{"formula": "CaCl2Cs2I2", "sg": "I4/mmm, #139", "case": "(100) surface plane, t_film = 8.1 Å", "xc": "HSE03", "calculated VBM–CBM gap [eV]": 4.19}
{"formula": "As3Au6Cs2Rb4Sb", "sg": "Pm, #6", "xc": "HSE", "calculated VBM–CBM gap [eV]": 1.65}
{"formula": "Ag3Au2", "sg": "C2/m, #12", "case": "(001) surface plane, t_film = 4.5 Å", "xc": "r²SCAN+SOC", "calculated VBM–CBM gap [eV]": 0.00}
{"formula": "Hf4S5Se5Zr", "sg": "Cm, #8", "case": "2D sheet, 2-layer slab", "xc": "vdW-DF-C09", "calculated VBM–CBM gap [eV]": 0.64}
{"formula": "S2SeTe2Zn5", "sg": "I-4m2, #119", "case": "(100) surface plane, t_film = 6.1 Å", "xc": "HISS", "calculated VBM–CBM gap [eV]": 2.50}
{"formula": "YCoGe2", "sg": "Cmcm", "xc": "HSE", "calculated VBM–CBM gap [eV]": 0.00}
{"formula": "HfO6TaV", "sg": "P42nm, #102", "case": "(100) surface plane, t_film = 7.1 Å", "xc": "HSE", "calculated VBM–CBM gap [eV]": 2.60}
{"formula": "Ag2In2Sn", "sg": "P4/mbm, #127", "case": "(100) surface plane, t_film = 12.3 Å", "xc": "HSE", "calculated VBM–CBM gap [eV]": 0.00}
{"formula": "CHf6N5", "sg": "Cmmm, #65", "case": "(010) surface plane, t_film = 20.4 Å", "xc": "HSE", "calculated VBM–CBM gap [eV]": 0.00}
{"formula": "AuPt3Sb8", "sg": "R-3, #148", "xc": "r²SCAN", "calculated VBM–CBM gap [eV]": 0.00}
{"formula": "CuRh3Sc4", "sg": "P4/mmm, #123", "case": "(110) surface plane, t_film = 4.5 Å", "xc": "HSE", "calculated VBM–CBM gap [eV]": 0.00}
{"formula": "CuInSc", "sg": "P63/mmc, #194", "case": "(11-20) surface plane, t_film = 6.7 Å", "xc": "HISS", "calculated VBM–CBM gap [eV]": 0.00}